Relaxed structures from a DFT study of CF2 adsorbed on GaAs(110), with one OH on each top Ga and one H on each top As

They can include metastable forms and reference structures, such as a clean host or a free molecule. Learned potentials proposed many of the starting structures, and made any amorphous part.

A slab (As30CF2Ga30H24O12), relaxed in r2SCAN+rVV10 with the first 42 atoms held:
99
Lattice="11.9803 0 0 0 11.2952 0 0 0 29" pbc="T T F"
H 0.693 4.458 5.005
H 4.683 4.457 5.003
H 8.671 4.458 5
H 0.688 10.106 5.002
H 4.677 10.106 5
H 8.676 10.107 5.001
O 3.862 4.509 5.504
O 7.853 4.507 5.505
O 11.853 4.505 5.507
O 3.858 10.156 5.505
O 7.857 10.155 5.505
O 11.848 10.156 5.504
H 2.028 2.266 5.864
H 6.022 2.264 5.863
H 10.014 2.266 5.864
H 2.027 7.912 5.863
H 6.022 7.912 5.863
H 10.016 7.911 5.863
Ga 0.007 5.607 6.942
Ga 4 5.609 6.94
Ga 7.993 5.608 6.941
Ga 0.006 11.257 6.94
Ga 3.999 11.257 6.94
Ga 7.994 11.256 6.94
As 2.003 1.36 7.065
As 5.997 1.359 7.064
As 9.991 1.36 7.066
As 2.004 7.007 7.065
As 5.997 7.007 7.065
As 9.991 7.006 7.065
Ga 1.995 2.848 9.015
Ga 5.989 2.847 9.014
Ga 9.982 2.848 9.015
As 0 4.254 8.992
As 3.993 4.253 8.988
As 7.986 4.253 8.988
Ga 1.995 8.495 9.015
Ga 5.989 8.495 9.014
Ga 9.983 8.493 9.014
As -0.001 9.901 8.988
As 3.993 9.901 8.988
As 7.987 9.9 8.988
Ga 7.98 0.006 10.982
Ga 11.977 0.006 10.982
As 1.998 1.409 10.981
As 5.982 1.415 11.013
As 9.978 1.413 10.988
Ga 4.001 5.649 10.991
Ga 0.004 5.659 10.986
Ga 7.986 5.655 10.988
As 2.008 7.068 10.992
As 5.986 7.071 11.005
As 9.986 7.056 10.974
Ga 3.991 11.281 11.034
Ga 1.981 2.867 12.927
Ga 10.002 8.49 12.938
As 7.98 9.851 12.937
Ga 9.993 2.838 12.967
Ga 5.985 2.89 12.961
As 3.982 4.261 13.008
As 8.004 4.268 12.998
As 11.968 4.264 12.981
Ga 5.975 8.45 13.03
Ga 1.998 8.501 12.97
As 0.004 9.901 12.964
As 4.008 9.912 13.094
As 10.047 1.318 14.895
As 1.934 1.405 14.852
As 1.946 7.011 14.896
As 9.997 7.058 14.904
Ga 11.951 5.611 15.033
As 5.975 6.941 14.976
Ga 8.122 11.145 14.962
Ga 0.03 11.225 15.029
As 6.453 1.645 15.074
Ga 3.908 5.61 15.067
Ga 8.04 5.632 15.055
Ga 3.672 11.064 15.262
H 7.068 2.695 15.982
H 9.992 2.186 16.122
H 1.9 2.288 16.068
H 1.972 7.912 16.095
H 10.012 7.984 16.088
C 5.058 0.857 16.245
H 6.008 7.873 16.158
O 8.036 9.87 16.241
O 8.118 4.507 16.481
O 11.748 4.522 16.468
O 3.522 4.628 16.532
O 2.992 9.841 16.455
O 0.086 10.136 16.459
H 1.02 9.984 16.682
H 4.162 3.946 16.758
F 4.429 1.875 16.942
H 8.999 4.503 16.876
H 0.594 4.41 16.952
H 7.988 10.22 17.136
F 5.704 0.128 17.223
H 3.497 9.854 17.275

A slab (As30CF2Ga30H24O12), relaxed in r2SCAN+rVV10 with the first 42 atoms held:
99
Lattice="11.9803 0 0 0 11.2952 0 0 0 29" pbc="T T F"
H 0.693 4.458 5.005
H 4.683 4.457 5.003
H 8.671 4.458 5
H 0.688 10.106 5.002
H 4.677 10.106 5
H 8.676 10.107 5.001
O 3.862 4.509 5.504
O 7.853 4.507 5.505
O 11.853 4.505 5.507
O 3.858 10.156 5.505
O 7.857 10.155 5.505
O 11.848 10.156 5.504
H 2.028 2.266 5.864
H 6.022 2.264 5.863
H 10.014 2.266 5.864
H 2.027 7.912 5.863
H 6.022 7.912 5.863
H 10.016 7.911 5.863
Ga 0.007 5.607 6.942
Ga 4 5.609 6.94
Ga 7.993 5.608 6.941
Ga 0.006 11.257 6.94
Ga 3.999 11.257 6.94
Ga 7.994 11.256 6.94
As 2.003 1.36 7.065
As 5.997 1.359 7.064
As 9.991 1.36 7.066
As 2.004 7.007 7.065
As 5.997 7.007 7.065
As 9.991 7.006 7.065
Ga 1.995 2.848 9.015
Ga 5.989 2.847 9.014
Ga 9.982 2.848 9.015
As 0 4.254 8.992
As 3.993 4.253 8.988
As 7.986 4.253 8.988
Ga 1.995 8.495 9.015
Ga 5.989 8.495 9.014
Ga 9.983 8.493 9.014
As -0.001 9.901 8.988
As 3.993 9.901 8.988
As 7.987 9.9 8.988
Ga 3.978 0.002 11.019
Ga 7.998 0.02 10.97
As 1.987 1.411 10.979
As 5.985 1.413 11.012
As 9.991 1.417 10.988
Ga 3.996 5.649 10.991
Ga 7.986 5.649 10.998
Ga 0.004 5.663 10.979
As 2.007 7.068 10.998
As 5.986 7.071 10.991
As 9.983 7.054 10.981
Ga 11.977 11.275 11.004
Ga 1.98 2.864 12.928
Ga 5.984 8.549 12.935
As 8.016 9.876 12.921
Ga 9.982 2.838 12.972
Ga 5.983 2.881 12.966
As 3.984 4.26 13.01
As 7.995 4.274 13.023
As 11.965 4.25 12.957
Ga 9.999 8.446 12.979
Ga 2.013 8.454 13.013
As 0.007 9.859 12.994
As 3.982 9.934 13.068
As 10.032 1.325 14.899
As 1.914 1.401 14.852
As 1.986 6.918 14.944
As 5.995 7.116 14.868
Ga 11.953 5.538 15.02
Ga 4.072 5.648 15.043
As 9.985 6.987 14.957
Ga 0.007 11.219 15.036
Ga 8.108 11.15 14.961
As 6.429 1.633 15.079
Ga 7.936 5.665 15.079
Ga 3.652 11.056 15.247
H 7.043 2.696 15.97
H 9.98 2.204 16.119
H 1.826 2.281 16.068
H 1.979 7.84 16.129
H 10.03 7.937 16.122
H 6.003 8.023 16.068
C 5.032 0.833 16.246
O 8.068 9.862 16.23
O 11.958 4.277 16.326
O 2.966 9.815 16.421
O 7.725 4.621 16.547
O 4.603 4.709 16.503
O 0.067 10.148 16.481
H 4.081 3.932 16.725
H 1.002 9.973 16.68
H 6.795 4.673 16.822
F 4.393 1.83 16.961
H 8.061 10.205 17.129
F 5.686 0.091 17.209
H 11.611 4.591 17.166
H 3.479 9.815 17.236

A slab (As30CF2Ga30H24O12), relaxed in r2SCAN+rVV10 with the first 42 atoms held:
99
Lattice="11.9803 0 0 0 11.2952 0 0 0 29" pbc="T T F"
H 0.693 4.458 5.005
H 4.683 4.457 5.003
H 8.671 4.458 5
H 0.688 10.106 5.002
H 4.677 10.106 5
H 8.676 10.107 5.001
O 3.862 4.509 5.504
O 7.853 4.507 5.505
O 11.853 4.505 5.507
O 3.858 10.156 5.505
O 7.857 10.155 5.505
O 11.848 10.156 5.504
H 2.028 2.266 5.864
H 6.022 2.264 5.863
H 10.014 2.266 5.864
H 2.027 7.912 5.863
H 6.022 7.912 5.863
H 10.016 7.911 5.863
Ga 0.007 5.607 6.942
Ga 4 5.609 6.94
Ga 7.993 5.608 6.941
Ga 0.006 11.257 6.94
Ga 3.999 11.257 6.94
Ga 7.994 11.256 6.94
As 2.003 1.36 7.065
As 5.997 1.359 7.064
As 9.991 1.36 7.066
As 2.004 7.007 7.065
As 5.997 7.007 7.065
As 9.991 7.006 7.065
Ga 1.995 2.848 9.015
Ga 5.989 2.847 9.014
Ga 9.982 2.848 9.015
As 0 4.254 8.992
As 3.993 4.253 8.988
As 7.986 4.253 8.988
Ga 1.995 8.495 9.015
Ga 5.989 8.495 9.014
Ga 9.983 8.493 9.014
As -0.001 9.901 8.988
As 3.993 9.901 8.988
As 7.987 9.9 8.988
Ga 7.979 0.006 10.981
Ga 11.977 0.006 10.982
As 1.998 1.409 10.981
As 5.981 1.415 11.013
As 9.978 1.413 10.987
Ga 4.001 5.649 10.991
Ga 0.004 5.659 10.986
Ga 7.985 5.655 10.988
As 2.008 7.068 10.992
As 5.986 7.071 11.004
As 9.986 7.056 10.974
Ga 3.991 11.281 11.034
Ga 1.981 2.867 12.928
Ga 10 8.492 12.936
As 7.979 9.852 12.936
Ga 9.992 2.839 12.966
Ga 5.985 2.89 12.962
As 3.981 4.261 13.008
As 8.003 4.269 12.998
As 11.967 4.264 12.98
Ga 5.975 8.448 13.029
Ga 1.996 8.5 12.971
As 0.003 9.901 12.964
As 4.007 9.91 13.094
As 10.046 1.32 14.894
As 1.936 1.403 14.852
As 1.945 7.008 14.897
As 9.995 7.061 14.902
Ga 11.946 5.612 15.032
As 5.974 6.941 14.977
Ga 8.123 11.144 14.961
Ga 0.029 11.226 15.028
As 6.453 1.644 15.074
Ga 3.908 5.609 15.069
Ga 8.04 5.633 15.055
Ga 3.673 11.062 15.26
H 7.067 2.693 15.982
H 9.991 2.187 16.121
H 1.903 2.284 16.068
H 1.969 7.908 16.096
H 10.012 7.985 16.086
C 5.059 0.853 16.245
H 6.007 7.874 16.158
O 8.042 9.868 16.238
O 8.124 4.509 16.481
O 11.732 4.524 16.466
O 3.525 4.626 16.534
O 2.99 9.837 16.451
O 0.078 10.137 16.46
H 1.011 9.979 16.681
H 4.169 3.951 16.765
F 4.43 1.867 16.945
H 0.576 4.4 16.95
H 9.007 4.503 16.87
H 8.006 10.215 17.134
F 5.707 0.122 17.22
H 3.494 9.849 17.272

A slab (As30CF2Ga30H24O12), relaxed in r2SCAN+rVV10 with the first 42 atoms held:
99
Lattice="11.9803 0 0 0 11.2952 0 0 0 29" pbc="T T F"
H 0.693 4.458 5.005
H 4.683 4.457 5.003
H 8.671 4.458 5
H 0.688 10.106 5.002
H 4.677 10.106 5
H 8.676 10.107 5.001
O 3.862 4.509 5.504
O 7.853 4.507 5.505
O 11.853 4.505 5.507
O 3.858 10.156 5.505
O 7.857 10.155 5.505
O 11.848 10.156 5.504
H 2.028 2.266 5.864
H 6.022 2.264 5.863
H 10.014 2.266 5.864
H 2.027 7.912 5.863
H 6.022 7.912 5.863
H 10.016 7.911 5.863
Ga 0.007 5.607 6.942
Ga 4 5.609 6.94
Ga 7.993 5.608 6.941
Ga 0.006 11.257 6.94
Ga 3.999 11.257 6.94
Ga 7.994 11.256 6.94
As 2.003 1.36 7.065
As 5.997 1.359 7.064
As 9.991 1.36 7.066
As 2.004 7.007 7.065
As 5.997 7.007 7.065
As 9.991 7.006 7.065
Ga 1.995 2.848 9.015
Ga 5.989 2.847 9.014
Ga 9.982 2.848 9.015
As 0 4.254 8.992
As 3.993 4.253 8.988
As 7.986 4.253 8.988
Ga 1.995 8.495 9.015
Ga 5.989 8.495 9.014
Ga 9.983 8.493 9.014
As -0.001 9.901 8.988
As 3.993 9.901 8.988
As 7.987 9.9 8.988
Ga 0.002 0.003 10.989
Ga 3.991 0.002 10.986
Ga 7.984 0 10.997
As 1.996 1.418 10.996
As 5.989 1.418 10.988
As 9.982 1.412 11.001
Ga 11.971 5.639 11.005
Ga 3.984 5.667 10.98
Ga 8 5.651 10.991
As 1.984 7.066 10.994
As 5.996 7.061 10.997
As 9.986 7.074 10.995
Ga 5.99 2.909 12.92
Ga 1.997 2.847 12.98
Ga 9.981 2.798 13.017
As 11.967 4.233 13.011
As 3.978 4.271 12.972
As 8.014 4.258 12.995
Ga 1.965 8.471 12.992
Ga 6.005 8.463 13
Ga 9.992 8.525 12.962
As 0.007 9.922 12.998
As 3.99 9.859 12.971
As 7.976 9.907 13.014
Ga 4.022 0.062 14.874
As 1.993 1.368 14.939
As 5.998 1.454 14.864
As 1.998 6.993 14.948
As 10.001 7.045 14.898
As 9.994 1.29 14.992
Ga 3.991 5.578 15.035
Ga 11.97 5.61 15.043
As 6.007 6.961 14.95
Ga 8.039 5.601 15.055
Ga 0.034 11.191 15.113
Ga 7.925 11.277 15.057
H 2.123 2.261 16.141
H 5.92 2.329 16.083
H 2.001 7.939 16.122
H 6.015 7.871 16.148
H 10.048 7.939 16.109
H 9.993 2.218 16.176
O 3.899 4.332 16.352
O 11.697 4.484 16.444
O 4.303 10.15 16.355
O 8.095 4.479 16.473
O 0.128 10.049 16.485
O 7.419 10.249 16.481
H 1.084 9.972 16.743
H 8.974 4.472 16.869
H 5.144 10.236 16.858
H 0.436 4.481 17.082
H 8.122 10.041 17.104
H 4.293 4.618 17.182
C 3.063 9.957 17.248
F 3.47 8.863 17.983
F 3.213 10.999 18.143

A slab (As30CF2Ga30H24O12), relaxed in r2SCAN+rVV10 with the first 42 atoms held:
99
Lattice="11.9803 0 0 0 11.2952 0 0 0 29" pbc="T T F"
H 0.693 4.458 5.005
H 4.683 4.457 5.003
H 8.671 4.458 5
H 0.688 10.106 5.002
H 4.677 10.106 5
H 8.676 10.107 5.001
O 3.862 4.509 5.504
O 7.853 4.507 5.505
O 11.853 4.505 5.507
O 3.858 10.156 5.505
O 7.857 10.155 5.505
O 11.848 10.156 5.504
H 2.028 2.266 5.864
H 6.022 2.264 5.863
H 10.014 2.266 5.864
H 2.027 7.912 5.863
H 6.022 7.912 5.863
H 10.016 7.911 5.863
Ga 0.007 5.607 6.942
Ga 4 5.609 6.94
Ga 7.993 5.608 6.941
Ga 0.006 11.257 6.94
Ga 3.999 11.257 6.94
Ga 7.994 11.256 6.94
As 2.003 1.36 7.065
As 5.997 1.359 7.064
As 9.991 1.36 7.066
As 2.004 7.007 7.065
As 5.997 7.007 7.065
As 9.991 7.006 7.065
Ga 1.995 2.848 9.015
Ga 5.989 2.847 9.014
Ga 9.982 2.848 9.015
As 0 4.254 8.992
As 3.993 4.253 8.988
As 7.986 4.253 8.988
Ga 1.995 8.495 9.015
Ga 5.989 8.495 9.014
Ga 9.983 8.493 9.014
As -0.001 9.901 8.988
As 3.993 9.901 8.988
As 7.987 9.9 8.988
Ga 0.005 0 10.99
As 2.004 1.408 10.992
As 5.984 1.412 10.987
As 9.982 1.401 10.986
Ga -0.001 5.653 10.994
Ga 3.985 5.664 10.983
Ga 7.992 5.66 10.984
As 1.993 7.077 11.001
As 5.989 7.07 10.999
As 9.987 7.073 10.991
Ga 3.994 11.277 11.018
Ga 7.979 11.294 10.991
Ga 5.984 2.895 12.922
Ga 1.997 2.846 12.962
Ga 9.976 2.814 12.97
As 11.966 4.226 12.976
As 3.978 4.273 12.979
As 8.005 4.251 12.97
Ga 1.99 8.484 13.005
Ga 5.99 8.47 13.006
Ga 9.989 8.512 12.965
As 0.006 9.908 12.999
As 7.979 9.897 13
As 3.998 9.893 13.056
As 10.003 1.335 14.942
As 2.021 1.376 14.918
As 5.988 1.45 14.865
As 6.021 6.947 14.939
As 1.976 6.961 14.929
As 9.997 7.014 14.891
Ga 7.947 0.028 14.992
Ga 8.032 5.574 15.03
Ga 11.961 5.572 15.014
Ga 4.037 0.009 15.076
Ga 3.996 5.584 15.052
Ga 0.045 11.244 15.054
H 2.032 2.287 16.115
H 6.037 2.337 16.078
H 9.994 2.261 16.127
H 1.896 7.838 16.144
H 10.039 7.896 16.11
H 6.073 7.832 16.151
O 3.867 4.383 16.406
O 11.726 4.473 16.442
O 11.977 10.088 16.448
O 8.042 4.464 16.46
O 7.575 10.27 16.458
F 3.956 8.959 16.662
H 8.904 4.456 16.891
C 4.131 10.345 16.867
H 0.519 4.43 17.014
H 8.32 10.1 17.042
H 4.499 4.537 17.114
H 0.72 10.231 17.067
H 6.052 10.44 17.181
F 3.017 10.701 17.604
O 5.187 10.554 17.66

A slab (As30CF2Ga30H24O12), relaxed in r2SCAN+rVV10 with the first 42 atoms held:
99
Lattice="11.9803 0 0 0 11.2952 0 0 0 29" pbc="T T F"
H 0.693 4.458 5.005
H 4.683 4.457 5.003
H 8.671 4.458 5
H 0.688 10.106 5.002
H 4.677 10.106 5
H 8.676 10.107 5.001
O 3.862 4.509 5.504
O 7.853 4.507 5.505
O 11.853 4.505 5.507
O 3.858 10.156 5.505
O 7.857 10.155 5.505
O 11.848 10.156 5.504
H 2.028 2.266 5.864
H 6.022 2.264 5.863
H 10.014 2.266 5.864
H 2.027 7.912 5.863
H 6.022 7.912 5.863
H 10.016 7.911 5.863
Ga 0.007 5.607 6.942
Ga 4 5.609 6.94
Ga 7.993 5.608 6.941
Ga 0.006 11.257 6.94
Ga 3.999 11.257 6.94
Ga 7.994 11.256 6.94
As 2.003 1.36 7.065
As 5.997 1.359 7.064
As 9.991 1.36 7.066
As 2.004 7.007 7.065
As 5.997 7.007 7.065
As 9.991 7.006 7.065
Ga 1.995 2.848 9.015
Ga 5.989 2.847 9.014
Ga 9.982 2.848 9.015
As 0 4.254 8.992
As 3.993 4.253 8.988
As 7.986 4.253 8.988
Ga 1.995 8.495 9.015
Ga 5.989 8.495 9.014
Ga 9.983 8.493 9.014
As -0.001 9.901 8.988
As 3.993 9.901 8.988
As 7.987 9.9 8.988
As 1.999 1.404 10.989
As 5.988 1.409 10.984
As 9.982 1.405 10.99
Ga 0 5.653 10.996
Ga 3.985 5.664 10.98
Ga 7.993 5.663 10.983
As 1.994 7.078 11
As 5.989 7.069 10.997
As 9.988 7.074 10.993
Ga 0.002 11.293 10.991
Ga 3.996 11.279 11.019
Ga 7.983 11.29 10.995
Ga 5.992 2.891 12.917
Ga 1.987 2.833 12.963
Ga 9.978 2.831 12.968
As 3.974 4.248 12.956
As 11.972 4.239 12.988
As 8.002 4.262 12.973
Ga 1.992 8.493 12.997
Ga 5.989 8.464 13.006
Ga 9.991 8.507 12.972
As 0.005 9.911 13.004
As 7.979 9.893 13.006
As 4.003 9.894 13.061
As 2.017 1.368 14.924
As 10 1.352 14.935
As 5.993 1.45 14.861
As 6.002 6.933 14.932
As 1.999 6.966 14.916
As 9.996 7.016 14.908
Ga 7.957 0.031 14.993
Ga 3.994 5.551 15.018
Ga 8.029 5.578 15.042
Ga 11.97 5.59 15.033
Ga 4.042 0.014 15.077
Ga 0.027 11.253 15.062
H 2.041 2.285 16.116
H 6.035 2.338 16.074
H 9.993 2.273 16.123
H 1.996 7.839 16.139
H 5.961 7.816 16.147
H 10.03 7.91 16.119
O 3.823 4.366 16.382
O 8.022 4.448 16.457
O 11.765 4.501 16.47
O 11.871 10.135 16.479
O 7.629 10.265 16.461
H 8.861 4.469 16.931
C 4.147 10.462 16.918
H 0.596 4.397 16.978
H 6.051 10.007 16.99
H 0.705 10.094 16.993
H 4.447 4.509 17.1
H 8.339 10.234 17.109
F 2.987 9.742 17.172
O 5.161 9.653 17.264
F 4.074 0.241 17.807
